silanol-terminated alpha-cristobalite SiO2 (101) surface, 4.9 OH nm⁻², all single silanols, etch step (*NH)2(*O)SiF + HF(g) + NH3(g) → (*NH)(*O)SiF2···*NH2 + NH3(g) (HF adding across the Si-N back bond, with NH3 as the proton's relay; NH in place of two of the site's O neighbours), A = 1.63 nm² per surface cell; HSE06-D3(BJ)//r2SCAN+rVV10 (remark: r2SCAN+rVV10 missed its lab check on barriers; a higher saddle may lie on the way; the saddle covers only a later part of the step); intrinsic activation energy (relative to the adsorbed reactant) 0.64 eV; TS energy relative to separated reactants -0.78 eV; overall barrier including desorption (largest rise from any state to a later one) 0.99 eV
ZnSnO3 with an amorphous structure, reaction Zn-O + H2 → Zn-H + H-O of one molecule with one Zn-O bond, one scissile bond (2.07 Å, chosen for a low TS), attacked Zn center bound to 4 O, leaving-group O to 3 Zn and 1 Sn at 97°, 111° and 125° to the scissile bond; r2SCAN on r2SCAN+rVV10 geometries (remark: barely checked against measurements; a learned potential made the glass; other bonds change too; probably about 0.2 eV too low, to judge by coupled cluster on molecules; the search is unsure in glasses with a metal; reducing the cations instead may be far more favourable); activation barrier ΔE‡ referenced to the molecule's most stable precursor state at the bond 0.34 eV
(0001) surface of β-Si3N4 with 6.0 NH2 nm⁻² and 6.0 NH nm⁻², etch step (*N)2SiF2 + HF(g) + HF(g) → (*N)SiF3 + *NH + HF(g) (HF breaking the Si-N back bond, with a second HF as the proton's relay; once the site has reacted with 1 HF; the site also has a dative bond to *NH2), A = 1.50 nm² per surface cell; RPBE//r2SCAN+rVV10 (remark: r2SCAN+rVV10 missed its lab check on barriers; a barrierless path may exist; a higher saddle may lie on the way; a lower path may exist; the saddle covers only a later part of the step); intrinsic activation energy (relative to the adsorbed reactant) 1.68 eV; TS energy relative to separated reactants 0.68 eV
clean (001) surface of silicon with 2×1 periodicity, reaction Si(SiH3)4(g) → Si(SiH3)3* + SiH3* (dissociative adsorption; the two halves go to facing atoms of two dimer rows) at whichever two nearby dimer atoms give the lowest path (bare Si and bare Si), lateral cell area of 2.36 nm²; HSE06-D3(BJ)//r2SCAN+rVV10 (remark: r2SCAN+rVV10 missed its lab check on barriers; a barrierless path may exist; a lower path may exist; a spin crossing wasn't calculated; other bonds change too; the saddle covers only part of the step; the saddle may be that of another motion); activation barrier from the adsorbed state 0.08 eV; transition state energy with respect to the isolated reactants -1.11 eV; Ea,rev 3.58 eV; overall activation energy, largest rise from any state to a later one 0.08 eV
ZnF2(110), ligand transfer F* + HCOOH → HCOO* + HF, which hands HCOO to a top Zn atom (originally bonded to 5 F), A = 1.65 nm² per surface cell; RPBE//r2SCAN+rVV10 (remark: r2SCAN+rVV10 missed its lab check on barriers); intrinsic activation energy (relative to the adsorbed reactant) 1.15 eV; TS energy relative to separated reactants 0.51 eV; reverse activation energy from the adsorbed products 0.45 eV
unpassivated In0.5Ga0.5As(110) surface, etch step CH2F2(g) → CH2F (on 1 As) + F (on 1 Ga) (CH2F2 breaking its C-F bond), 1.46 nm² slab model; rev-vdW-DF2//r2SCAN+rVV10 (remark: not checked against measurements; the alloy is an ordered stand-in); energy barrier from the adsorbed reactants to the transition state 0.81 eV; barrier height relative to the separated reactants 0.51 eV; Ea,rev 1.40 eV; overall activation energy (maximum energy increase from any state to any subsequent state) 0.81 eV
hydroxylated β-Ga2O3(010) with 5.8 terminal and 5.8 bridging OH/nm², reaction O-H* + Ti(OiPr)4 → O-Ti(OiPr)3* + iPrOH (first ligand exchange), lateral cell area of 1.37 nm²; ωB97M-V//r2SCAN+rVV10 (remark: r2SCAN+rVV10 missed its lab check on barriers; crowded by its periodic images); activation barrier from the adsorbed state 0.21 eV; transition state energy with respect to the isolated reactants -1.74 eV; reverse activation energy from the adsorbed products 0.21 eV
amorphous InGaZnO4 with 6.9 OH per nm², reaction O-InEt2* + H2O → O-InEt(OH)* + C2H6 (co-reactant's ligand exchange; following O-H* + InEt3 → O-InEt2* + C2H6; the grafted In is bonded to two O of the surface), 1.16 nm² cell; r2SCAN+rVV10 (remark: this method missed its lab check on barriers; one patch of a glass that a learned potential made; other bonds change too; the barrier may be largely the molecule's release from another site); Ea (from the adsorbed state) 1.30 eV; ETS relative to the separated reactants 0.36 eV; reverse activation energy relative to the adsorbed products 1.41 eV
bare monoclinic-phase HfO2(-111), reaction AlMe2(OiPr) → AlMe(OiPr)* + Me* (dissociative adsorption), lateral cell size 1.31 nm²; RPBE//r2SCAN+rVV10 (remark: r2SCAN+rVV10 missed its lab check on barriers; a lower path may exist); Ea (from the adsorbed state) 0.83 eV; ETS relative to the separated reactants -0.64 eV; Ea,rev 0.24 eV
GeSe with an amorphous structure, reaction Ge-Ge + H2O → Ge-OH + H-Ge of one molecule with one Ge-Ge bond, cleaving one typical 2.56 Å bond, attacked Ge center with 1 Se and 2 Ge ligands, leaving Ge with 1 Se and 3 Ge, angles to the bond at the leaving atom 98°, 128° and 132°; r2SCAN+rVV10 (remark: barely checked against measurements; a learned potential made the glass; other bonds change too; probably about 0.2 eV too low, to judge by coupled cluster on molecules; includes the molecule's move from another atom, where it may react more easily; the attacked bond doesn't fully break); activation barrier ΔE‡ referenced to the molecule's most stable precursor state at the bond 1.71 eV
AlF3/α-AlF3(01-12) with one AlF3 unit added, ligand transfer F* + Si(CH3)3(NMe2) → NMe2* + SiF(CH3)3, which hands NMe2 to the added Al atom (originally bonded to 5 F), A = 1.92 nm² per surface cell; ωB97M-V//r2SCAN+rVV10 (remark: r2SCAN+rVV10 missed its lab check on barriers); intrinsic activation energy (relative to the adsorbed reactant) 1.38 eV; TS energy relative to separated reactants -0.12 eV; reverse barrier (from the adsorbed state) 0.89 eV
Ge(111), with one H on each top Ge atom, etch step (*Ge)2GeBr2 + Br(g) → (*Ge)GeBr3 + *Ge• (Br• breaking the Ge-Ge back bond; once the site has reacted with 1 HBr), 1.25 nm² cell; r2SCAN+rVV10 (remark: this method missed its lab check on barriers; no saddle was found; semilocal DFT tends to lower or remove radicals' barriers); activation energy from the initial state 0.00 eV
(2×1)-reconstructed Si0.5Ge0.5(100) surface with each dimer atom terminated by one hydrogen atom, etch step (*GeH)(*Si)2SiH + Cl2(g) → (*Si)2SiHCl + *GeHCl (Cl2 breaking the Si-Ge dimer bond), Si site, nearest neighbors before the step: H 1.49 Å, Si 2.35 Å, Si 2.36 Å, Ge 2.46 Å, bond broken: 2.46 Å, cell area: 1.22 nm²; rev-vdW-DF2//r2SCAN+rVV10 (remark: r2SCAN+rVV10 missed its lab check on barriers; a lower path may exist; for an etchant aimed at that atom, though a free one may go elsewhere; one random arrangement of the alloy); energy barrier from the adsorbed reactants to the transition state 0.21 eV; barrier height relative to the separated reactants -0.07 eV; overall activation energy (maximum energy increase from any state to any subsequent state) 0.21 eV
4H-SiC(11-20) surface covered with H atoms, reaction SiH4(g) + H* → SiH3* + H2(g) (exchange with a surface group; the molecule's Si atom gives one of its own H atoms to the leaving group, and takes the surface's) at a surface Si atom, lateral cell size 1.07 nm²; rev-vdW-DF2//r2SCAN+rVV10 (remark: not checked against measurements; the saddle covers only part of the step); Ea (from the adsorbed state) 2.23 eV; ETS relative to the separated reactants 2.03 eV; reverse activation energy relative to the adsorbed products 1.94 eV; overall energy barrier including desorption (largest rise from any state to a subsequent one) 2.23 eV
2×2 In adatom structure of clean InN(000-1), reaction SiH4(g) → SiH3* + H* (dissociative adsorption; SiH3 goes to the N rest atom and H to the In adatom) at an adatom and the nearest rest atom (bare In and bare N), lateral cell area of 1.30 nm²; RPBE//r2SCAN+rVV10 (remark: r2SCAN+rVV10 missed its lab check on barriers); activation barrier from the adsorbed state 0.00 eV; transition state energy with respect to the isolated reactants 0.07 eV; Ea,rev 2.36 eV; overall activation energy, largest rise from any state to a later one 0.07 eV
fluorinated (-111) facet of m-ZrO2 carrying 18.0 F per square nanometre, ligand transfer F* + AlCl(CH3)2 → Cl* + AlF(CH3)2, which hands Cl to a top Zr atom (originally bonded to 5 F and 3 O; already with 2 Cl in place of as many F), A = 1.33 nm² per surface cell; HSE06-D3(BJ)//r2SCAN+rVV10 (remark: r2SCAN+rVV10 missed its lab check on barriers; the starting surface has a lower form; the surface is metastable, as it has a lower form); intrinsic activation energy (relative to the adsorbed reactant) 0.85 eV; TS energy relative to separated reactants -0.68 eV; reverse activation energy from the adsorbed products 0.38 eV
La2O3 with an amorphous structure, reaction La-O + H2O → La-OH + H-O of one molecule with one La-O bond, a single bond of length 2.45 Å selected for low TS energy, target La bound to 6 O, departing O bound to 4 La at 91°, 102° and 152° from the bond; rev-vdW-DF2 on r2SCAN+rVV10 geometries (remark: barely checked against measurements; a learned potential made the glass; other bonds change too; probably about 0.2 eV too low, to judge by coupled cluster on molecules; the search is unsure in glasses with a metal; next to no barrier is left with zero-point energy; the attacked bond doesn't fully break); activation barrier ΔE‡ referenced to the molecule's most stable precursor state at the bond 0.04 eV
fluorinated α-Al2O3(0001) with 15.3 F/nm², ligand transfer F* + AlH(CH3)2 → H* + AlF(CH3)2, which hands H to a top Al atom (originally bonded to 3 O and 3 F), A = 1.37 nm² per surface cell; HSE06-D3(BJ)//r2SCAN+rVV10 (remark: r2SCAN+rVV10 missed its lab check on barriers; a lower path may exist); intrinsic activation energy (relative to the adsorbed reactant) 1.62 eV; TS energy relative to separated reactants 1.16 eV; energy barrier of the back reaction from an intermediate 1.55 eV; overall barrier including desorption (largest rise from any state to a later one) 1.62 eV
bare GaAs(110), etch step (*As)2(*AsF)GaF → the surface without it + GaF(g) (GaF leaving; once the site has reacted with 1 F2), 1.35 nm² cell; RPBE//r2SCAN+rVV10 (remark: not checked against measurements; a spin crossing wasn't calculated; a structure isn't fully relaxed; it's only for a move to another site; the saddle may be that of another motion); Ea 2.05 eV; reverse activation energy relative to the adsorbed products 1.09 eV
clean Si0.5Ge0.5(001)-(2×1) strained to Si (−2.0%), reaction Se (adatom) + Si (top layer) → Se (top layer) + Si (adatom) (an adatom's exchange into the top layer), lateral cell area of 2.36 nm²; HSE06-D3(BJ)//r2SCAN+rVV10 (remark: not checked against measurements; one random arrangement of the alloy); Ea 1.71 eV; Ea,rev 1.27 eV
amorphous Na2Si2O5, reaction Si-O + HF → Si-F + H-O of one molecule with one Si-O bond, at one 1.64 Å bond picked as typical, with the attacked Si bonded to 4 O, and the leaving O to 2 Si at an angle of 130° to the bond; r2SCAN on r2SCAN+rVV10 geometries (remark: barely checked against measurements; a learned potential made the glass; other bonds change too; probably about 0.2 eV too low, to judge by coupled cluster on molecules; the search is unsure in glasses with a metal; the highest of 2 saddles; includes the molecule's move from another atom, where it may react more easily); activation barrier ΔE‡ referenced to the molecule's most stable precursor state at the bond 1.84 eV
Ti(0001) with 7.6×10¹⁴ F/cm² on its terrace, etch step *TiF3 + *F → TiF4(g) (the Ti is an adatom, and takes F from the terrace), A = 1.19 nm² per surface cell; r2SCAN+rVV10 (remark: not checked against measurements; a higher saddle may lie on the way; r2SCAN+rVV10's magnetism here may be an artefact); Ea 0.87 eV; reverse activation energy from the adsorbed products 0.39 eV; overall barrier including desorption (largest rise from any state to a later one) 4.45 eV
bare InAs(110), etch step COF2(g) → COF (on 1 As) + F (on 1 In) (COF2 breaking its C-F bond), 1.57 nm² cell; HSE06-D3(BJ)//r2SCAN+rVV10 (remark: not checked against measurements; a higher saddle may lie on the way; the path starts from an adduct; the saddle covers only a later part of the step); intrinsic activation energy (relative to the adsorbed reactant) 0.67 eV; TS energy relative to separated reactants 0.23 eV; overall energy barrier (largest energy rise from any state to any later state) 0.67 eV
unpassivated InP(110) surface, etch step *In + *PH2 + HF(g) → *In-F + PH3(g) (HF turning PH2 into PH3; once the site has reacted with 2 HF), 1.47 nm² slab model; HSE06-D3(BJ)//r2SCAN+rVV10 (remark: not checked against measurements; a higher saddle may lie on the way; the saddle covers only a later part of the step); energy barrier from the adsorbed reactants to the transition state 0.61 eV; barrier height relative to the separated reactants -0.03 eV